Calculated properties

At the r2SCAN+rVV10 level, ZnMe2 adsorbed on hydroxylated α-Al2O3(0001), with 15.3 bridging OH per nm² (coverage 0.73 per nm², intact) shows an adsorption-induced deformation energy of the surface of 0.11 eV, a deformation energy of the adsorbate of 0.49 eV, an interaction energy (E$_{int}$) of the distorted fragments, adsorbate and surface of -1.38 eV and a nonlocal dispersion contribution to the adsorption energy of -0.30 eV.

At the r2SCAN ΔSCF on r2SCAN+rVV10 geometries level, a Cl atom (in ClMoO2; bonded to Mo) of the adsorbed product of the step MoO2Cl2 → MoO2Cl* + Cl* on clean Ru(0001) surface (coverage 0.99 per nm²) (remark: its lab check passed, but had no case like this; the product may have lower forms) shows a Cl 2p3/2 BE (vs. E$_{F}$, one-point calibration to experiment) of 198.44 eV.

At the transition-state theory on optB88-vdW//r2SCAN+rVV10 level, the reaction Hf(NMe2)4 → Hf(NMe2)3* + NMe2* (Hf(NMe2)4 = tetrakis(dimethylamido)hafnium) at a full inhibitor layer of ethanol (bound by EtOH → C2H5O* + ½ H2; 6.7 per nm²) on clean W(110) surface (1.48 nm² cell, gas at 10 Pa) (remark: not checked against measurements; a higher saddle may lie on the way; a product has no bond to the surface, and might desorb; the inhibitors move aside, over an unknown barrier; the product can fall back, so it assumes a further step that takes 1 s; with estimated vibrations) shows a log₁₀ of the net reaction rate per surface site (s⁻¹) at 150 °C, side reactions ignored of -44.6, a log₁₀ of the net reaction rate per surface site (s⁻¹) at 250 °C, side reactions ignored of -38.1 and a log₁₀ of the net reaction rate per surface site (s⁻¹) at 350 °C, side reactions ignored of -35.1.

According to r2SCAN meta-GGA, O at a vacancy trap site in Ta (space group Im-3m) (O next to 5 Ta) has a lowest of the three local vibrational mode energies of O (host atoms fixed) of 52 meV, an O LVM energy (middle of 3 modes, fixed host) of 52 meV and a vibrational quantum hν of O in a rigid host (stiffest of three modes) of 56 meV.

According to HSE06 ΔSCF on r2SCAN geometries, a vacancy on the O sublattice in rutile GeO$_{2}$ (charge 0, atom: O with 3 Ge at 1.81 to 1.89 Å, 3.9 Å from the defect) (remark: such values missed their lab check) has an O 1s binding energy shift with respect to the pristine bulk of 0.44 eV.

According to PBEsol on r2SCAN+rVV10 geometries, a free-standing (112) film of 8 cation layers cut from tetragonal (P42/nmc) HfO2 (indexed on a 3.6 × 3.6 × 5.2 Å cell, with 1 H2O taken up on each face per 36 Å² cell) (remark: the same calculation in r2SCAN+rVV10 missed its lab check; it may have no barrier to the lower form; only metastable) has a surface energy σ (mean of both faces, relative to the crystal and free H2O at 0 K) of 0.62 J m⁻² and a total-energy change on adsorption per H$_{2}$O added to the pristine slab (negative if stabilizing) of -2.459 eV.

At the HSE06 on r2SCAN geometries level, an O atom (bonded to 2 In and 2 Zn; 3.27 Å from the defect) at interstitial H (charge -1; as a hydroxyl; nearest metals In at 2.5 Å, In at 2.6 Å, Zn at 2.6 Å, Zn at 2.7 Å and In at 2.9 Å) in amorphous In-Ga-Zn-O (In:Ga:Zn = 5:1:6) (remark: such values missed their lab check; a learned potential made the glass; it may ionize in a larger cell; metals trap two of the electrons, and in HSE06 such forms are almost never as stable as charge +1; includes a lasting rearrangement of the glass) shows a nuclear quadrupole coupling constant C_Q of ¹⁷O of -3.04 MHz.

According to r2SCAN meta-GGA, substitutional Mo in Si-I (neutral, 2 unpaired electrons) has a Mo off-site displacement Δr of 0.00 Å.

At the HSE06-D3//r2SCAN+rVV10 level, EtSH adsorbed on β-Si3N4(0001) with 6.0 OH and 6.0 NH per nm² (coverage 0.67 per nm², intact) (remark: not checked against measurements; the surface is metastable, as it has a lower form) shows an adsorption energy E$_{ads}$ (negative = exothermic) of -0.55 eV.

According to optB88-vdW//r2SCAN+rVV10, the reaction [C4H9O3P]H* + MoO2Cl2 → [C4H9O3P]MoO2Cl* + HCl at a full inhibitor layer of butylphosphonic acid (bound by BuPO3H2 + OH* → PC4H10O3* + H2O; 3.4 per nm²), less one molecule per cell, on amorphous MoO3 with 4.1 OH per nm² (a model of molybdenum's native oxide) (1.46 nm² cell) (remark: not checked against measurements; a structure isn't fully relaxed; from a constrained structure, not a true saddle; one patch of a glass that a learned potential made; the reference layer relaxed to a lower form) has a TS energy relative to separated reactants of -0.02 eV and an energy barrier with respect to the adsorbed state of 0.78 eV.

According to rev-vdW-DF2, TaCl$_{5}$ adsorbed on the bare (110) facet of Mo (coverage 0.89 per nm², intact) (remark: at best metastable, as a reacted form is lower in r2SCAN+rVV10) has a shortest bond length between an Ta atom of the adsorbate and an Mo atom of the surface of 2.69 Å.

At the r2SCAN meta-GGA level, a Ga atom (bonded to 4 O; 2.88 Å from the defect) at an O vacancy holding one H (charge +1; as H on metal; the missing O was bonded to 1 In and 2 Ga; nearest metals Ga at 1.9 Å, In at 2.5 Å, Ga at 2.9 Å, Ga at 2.9 Å and Ga at 3.3 Å) in amorphous In-Ga-Zn oxide (In:Ga:Zn = 1:4:1) (remark: not checked against measurements; a learned potential made the glass; without the cell's charged background, about 0.2 eV higher per unit of positive charge; with the core hole its sign may differ) shows a Ga 1s binding energy shift without final-state effects, relative to the Ga average in the defect-free film of 0.09 eV and an initial-state chemical shift of the Ga 1s XPS binding energy from the same atom's defect-free value of 0.10 eV.

According to collision-limit rate theory on CCSD(T)//ωB97X-D3(BJ), the gas-phase ligand exchange MoO2I2 + AlCl3 → MoO2ClI + AlCl2I (remark: not checked against measurements; no saddle was found, and the real rate may be far lower) has a log10 of the upper-bound bimolecular rate constant in cm³/(molecule·s) at 100 °C (high-pressure limit) of -11.4, a log10 of the upper-bound bimolecular rate constant in cm³/(molecule·s) at 200 °C (high-pressure limit) of -10.8, a log10 of the upper-bound bimolecular rate constant in cm³/(molecule·s) at 300 °C (high-pressure limit) of -10.5 and a log10 of the upper-bound bimolecular rate constant in cm³/(molecule·s) at 400 °C (high-pressure limit) of -10.2.

At the HSE06 + one-dimensional multiphonon theory level, a defect pair of a vacancy on the O sublattice and Ga-site Sn in GaInO$_{4}$Zn (space group P2/m) (with its cations ordered, on the O site with 2 Ga + 2 Zn neighbours at a mean 1.99 Å, net spin 1 μB at charge +2 and 0 μB at charge +1) (remark: one charge is never the lowest (negative U); the pair isn't bound at some charges; other routes probably dominate; such values missed their lab check badly, and real capture can be far faster) shows a σ$_{n}$ (direct multiphonon, 300 K, q = +2) of 2.9e-15 cm², a σ$_{n}$ (direct multiphonon, 150 K, q = +2) of 7.4e-16 cm², a σ$_{n}$ (direct multiphonon, 450 K, q = +2) of 8.9e-15 cm², a direct multiphonon rate coefficient for electron capture at T = 300 K into the defect with initial charge q = +2 of 6.9e-08 cm³/s, a local Arrhenius activation energy of the electron-capture cross-section σ$_{n}$ at about 300 K, trap charge +2 before capture of 0.07 eV and a direct non-radiative multiphonon capture cross-section for holes at 300 K, defect initially in charge state +1 of 7.4e-20 cm².

According to r2SCAN meta-GGA, Si-site Fe in 4H-CSi (space group P6$_{3}$mc) (4H polytype, hexagonal (h) Si site, neutral) has a Fe-C bond length (3 nearest C atoms) of 1.90 Å, a longitudinal force constant Φ$_{L}$(Fe–C) for the 3 C atoms nearest to Fe of 9.8 eV/Å², an interatomic distance r(Fe–C) to the 4th closest C atom of 1.92 Å and a spring constant along the line from iron to the 4th closest carbon atom of 9.9 eV/Å².

At the RPBE//rev-vdW-DF2 level, the splitting of surface-bound Ni(CH$_{2}$CHCH$_{2}$) into surface-bound Ni(CH$_{2}$CHCH) and H on the Al/Ni-terminated (110) face of NiAl already carrying 6.4 Al(CH$_{3}$) adsorbates per square nanometer (0.94 nm² cell) (remark: the layer rearranges into a higher form than its reference, and a lower one may exist; an adsorbed state may be short-lived) shows an E$_{TS}$ − E(separately adsorbed products) of 0.13 eV.